First-principles data

At the hybrid DFT (HSE06) level, a cobalt dopant on a ruthenium site (Co_Ru) (14-fold site) in Ru6GeSi5 in No. 47 (1 of 12 replaced) shows a substitutional energy of 1.9 eV.
At the DFT (r2SCAN) level, a hafnium dopant on a copper site (Hf_Cu) in Cu3Sn in No. 194 (1 of 18 replaced) (remark: doubtful) shows a substitutional energy of 0.4 eV.
At the N12 level, a germanium dopant on an antimony site (Ge_Sb) (site 1 of 4) in Al7P2AsSb4 in No. 160 (1 of 16 replaced) (remark: doubtful: it includes the strain energy of another functional's geometry) shows a substitutional energy of 0.6 eV.
According to r²SCAN+SOC, a germanium dopant on an antimony site (Ge_Sb) in Ba6PtSb2 in No. 157 (1 of 6 replaced) (remark: doubtful: it includes the strain energy of another functional's geometry) has a substitutional energy of 1.3 eV.
At the DFT (r2SCAN) level, a potassium dopant on a cesium site (K_Cs) in CsCaAt3 in No. 194 (1 of 6 replaced) (remark: doubtful: a reported test of magnetic order or of stability may not show what is said of it) shows a substitutional energy of 0.6 eV.
According to DFT (r2SCAN), a germanium dopant on a silicon site (Ge_Si) (8-fold site) in ScRh3Si7 in No. 167 (1 of 28 replaced) has a substitutional energy of 0.5 eV.
According to PET-OMat-S (machine-learned potential), a palladium dopant on a tantalum site (Pd_Ta) in TaCo2 in No. 227 (1 of 8 replaced) has a substitutional energy of 0.1 eV.
At the DFT (PBEsol) level, a chlorine dopant on a sulfur site (Cl_S) (site 4 of 5) in ordered W0.75Mo0.25S1.25Te0.75 in No. 6 (1 of 10 replaced) (remark: doubtful: it includes the strain energy of another functional's geometry) shows a substitutional energy of 1.1 eV.
At the DFT (PBEsol) level, a nitrogen dopant on a phosphorus site (N_P) (site 1 of 2) in ordered Ga0.5Al0.5P0.5Sb0.5 in No. 6 (1 of 8 replaced) shows a substitutional energy of 0.5 eV.
According to DFT (PBEsol), a tin dopant on a silicon site (Sn_Si) (next to 1 Mo, 5 Pt and 2 Si) in MoPt2Si3 in No. 26 (1 of 12 replaced) has a substitutional energy of 1.1 eV.
According to PBEsol+D3, Br substituting for Se (3-fold site) in a sheet of As2Se3 (1 in 27) (remark: doubtful: it includes the strain energy of another functional's geometry) has a substitutional energy of 0.6 eV.
According to optB88-vdW, an aluminum dopant on a gallium site (Al_Ga) in MgPt5Ga in No. 123 (1 of 4 replaced) (remark: doubtful: it includes the strain energy of another functional's geometry) has a substitutional energy of -0.9 eV.
At the DFT (r2SCAN) level, a cadmium dopant on a zinc site (Cd_Zn) in ordered Zn2Sn0.5Ge0.5O4 in No. 119 (1 of 8 replaced) shows a substitutional energy of 1.1 eV.
At the r²SCAN+D3(BJ) level, a bismuth dopant on a tellurium site (Bi_Te) in Sn3S3Se2Te in No. 1 (1 of 4 replaced) shows a substitutional energy of 0.8 eV.
At the r²SCAN+D3(BJ)-ATM+SOC level, a gold dopant on a silver site (Au_Ag) (next to 2 Ag, 4 Cu, 2 In and 3 Sn) in Ag3Cu2InSn2 in No. 6 (1 of 12 replaced) (remark: doubtful: it includes the strain energy of another functional's geometry) shows a substitutional energy of -0.5 eV.
At the DFT (r2SCAN) level, a germanium dopant on a gallium site (Ge_Ga) in a sheet of GaSF (1 of 12 replaced) shows a substitutional energy of 2.2 eV.
According to optPBE-vdW, a tungsten dopant on a niobium site (W_Nb) (next to 8 Mo and 6 Nb) in Nb4Mo5 in No. 164 (1 of 16 replaced) (remark: doubtful: it includes the strain energy of another functional's geometry) has a substitutional energy of 0.2 eV.
At the hybrid DFT (HSE06) level, a germanium dopant on a bismuth site (Ge_Bi) in YBiO3 in No. 15 (1 of 8 replaced) shows a substitutional energy of 0.3 eV.
At the hybrid DFT (HSE06) level, a sodium dopant on a calcium site (Na_Ca) in CaScSe2 in No. 123 (1 of 8 replaced) (remark: doubtful: it includes the strain energy of another functional's geometry) shows a substitutional energy of 0.7 eV.
According to SevenNet-0 (machine-learned potential), a bismuth dopant on a copper site (Bi_Cu) (site 2 of 2) in Cu3SbSe4 in No. 121 (1 of 24 replaced) has a substitutional energy of 0.3 eV.
According to SCAN, an iridium dopant on a chromium site (Ir_Cr) in cubic Laves phase NbCr2 (1 of 16 replaced) (remark: doubtful: it includes the strain energy of another functional's geometry) has a substitutional energy of -1.4 eV.
At the DFT (r2SCAN) level, B substituting for C (site 2 of 2) in Y2C2Se in P-1 (1 in 12) shows a substitutional energy of 0.5 eV.
At the SevenNet-l3i5 (machine-learned potential) level, a chlorine dopant on a carbon site (Cl_C) (2-fold site) in Mg2C3 in No. 14 (1 of 18 replaced) shows a substitutional energy of 3.8 eV.
At the MS2 level, F substituting for N (site 1 of 2) in Mg3N2 in Ia-3 (1 in 16) (remark: doubtful: it includes the strain energy of another functional's geometry) shows a substitutional energy of -1.2 eV.